At the r²SCAN+rVV10 level, Fm-3m TaC(100) on Cmcm TiSi2(001), fit 2 shows an ideal work of separation (W_sep) of 1.81 J/m2, a shortest distance across the interface of 1.89 Å and a ΔΦ (film relative to the substrate) of -0.970 eV.